Calculated properties

Calculations on tetragonal La2Rh4NiPdB2 (space group I4/mmm) with PBEsol yield a density of states within about 0.4 eV of the Fermi level of 0.226 states/eV per atom, a shear modulus (Hill average) of 59.98 GPa, a Young's modulus (Hill average) of 161.6 GPa, a highest zone-centre vibration of the computed cell of 602.4 cm⁻¹, an energy of mixing from LaRh2NiB and LaRh2PdB in the P4/mmm structure of -0.309 meV/atom and a Poisson's ratio (Hill average) of 0.347.

Calculations on tetragonal Ca2HFCl2 (space group P-4m2) with AM05 yield a hole mass (harmonic mean over directions) of 1.350 m_e.

Calculations on orthorhombic HfSc3Ir2 (space group Fmm2) with HSEsol yield a density of states within about 0.2 eV of the Fermi level of 0.822 states/eV per atom.

Calculations on Au4AgSn3 (space group Pmm2) (-1% uniaxial strain along [001]) with r²SCAN (remark: without LO-TO splitting) yield a top optical phonon of 168 cm-1.

Calculations on trigonal LiScTe2 (space group P-3m1) with rSCAN yield a volume of 26.0 Å³/atom.

With OFR2, we obtain for trigonal W2TiMoSe8 (space group P3m1) (remark: doubtful: it includes the strain energy of another functional's geometry) an energy of formation of -0.75 eV/atom.

Calculations on Ge2Si5C (space group Cmm2) with PET-OMat-S (machine-learned potential) yield an energy of formation of 0.22 eV/atom.

With optB88-vdW, we obtain for delta-HfN (remark: without LO-TO splitting) a top optical phonon of 482 cm-1.

With PET-MAD-S 1.6 (machine-learned potential), we obtain for trigonal ScGaAlN3 (space group P3m1) an elastic constant C44 of 125.4 GPa, a Poisson's ratio (Hill average) of 0.239, a longitudinal speed of sound in a polycrystal of 9.086 km/s, a transverse speed of sound in a polycrystal of 5.323 km/s and an elastic Debye temperature of 826.0 K.

Calculations on rhombohedral Rb4ZnP2 (space group R-3m) with PBEsol yield a bulk modulus of 16 GPa.

With PBEsol, we obtain for tetragonal GeSi5 (space group I-4m2) (P = 3 GPa) a lowest optical phonon at the zone centre (negative if imaginary) of 101.1 cm⁻¹, a mean lattice thermal conductivity at 300 K of 53.89 W/(m K), a lattice thermal conductivity across the c axis at 300 K of 58.04 W/(m K) and a mean lattice thermal conductivity at 300 K with a single isotope of each element of 58.78 W/(m K).

With PET-MAD-S 1.6 (machine-learned potential), we obtain for Ga3AlN4 (space group I-42m) a volume of 11.1 Å³/atom.

Calculations on orthorhombic BeHgZnS3 (space group Imm2) (-0.75% isotropic strain within the (100) plane) with ωB97X yield a calculated band gap of 7.19 eV.

With PBEsol, we obtain for trigonal Ca2YS3 (space group P-3m1) an elastic constant C33 of 122.9 GPa, an elastic constant C44 of 62.67 GPa, a Poisson's ratio (Hill average) of 0.228, a longitudinal speed of sound in a polycrystal of 6.378 km/s, a transverse speed of sound in a polycrystal of 3.787 km/s and an elastic Debye temperature of 449.4 K.

With r²SCAN, we obtain for Cs2RbWF6 (space group Fm-3m) a density of states within about 0.2 eV of the Fermi level of 1.633 states/eV per atom.

With LMBJ, we obtain for orthorhombic KNa2H3 (space group Immm) (remark: doubtful) a hole mass (harmonic mean over directions) of 3.785 m_e.

Calculations on HfNb3AuIn (space group P1) with PBEsol yield a lowest optical phonon at the zone centre (negative if imaginary) of 59.30 cm⁻¹.

With r2SCAN+D3(BJ), we obtain for trigonal Nb3MoS5Se3 (space group P3m1) a density of states within about 0.4 eV of the Fermi level of 0.537 states/eV per atom.

Calculations on chalcopyrite CdSiAs2 (space group I-42d) (+1.5% shear strain between [110] and [001]) with PBEsol yield an energy relative to the unstrained cell of 0.732 meV/atom and a shear stress of 0.661 GPa.

With PBEsol, we obtain for monoclinic InGaS2Te (space group Cc) a transverse speed of sound in a polycrystal of 1.647 km/s and an elastic Debye temperature of 180.2 K.

With r2SCAN+rVV10, we obtain for rhombohedral Na2RuCl6 (space group R-3) an energy of formation of -1.38 eV/atom.

With optPBE-vdW, we obtain for orthorhombic W3Mo6MnCr2 (space group Imm2) an energy of formation of 0.06 eV/atom.

Calculations on tetragonal FeCo4Ge3 (space group P4/mmm) with PBEsol (remark: without LO-TO splitting) yield a top optical phonon of 249 cm-1.

With optB88-vdW, we obtain for rhombohedral Li2MgHgF6 (space group R3) a calculated band gap of 3.04 eV.